{"compound": "polar orthorhombic (Pca21) HfO2 with Ba on 6.25% of the cation sites and Ta on 12.5% of the cation sites", "system": "stress-free, one quasi-random Hf26Ta4Ba2O64 cell", "method": "r²SCAN+rVV10", "ECN(Ta)": 6.5, "mean bond length of tantalum atoms [Å]": 2.042, "ECN(Hf)": 6.6, "mean bond length of hafnium atoms [Å]": 2.132, "ECN(Ba)": 6.8, "mean bond length of barium atoms [Å]": 2.504}
{"compound": "polar orthorhombic (Pca21) Hf0.5Zr0.5O2 with Mg on 6.25% of the cation sites and Ta on 12.5% of the cation sites", "system": "stress-free, one quasi-random Hf13Zr13Ta4Mg2O64 cell", "method": "r²SCAN+rVV10", "ECN(Ta)": 6.5, "mean bond length of tantalum atoms [Å]": 2.041, "ECN(Hf)": 6.7, "mean bond length of hafnium atoms [Å]": 2.127, "ECN(Zr)": 6.6, "mean bond length of zirconium atoms [Å]": 2.137}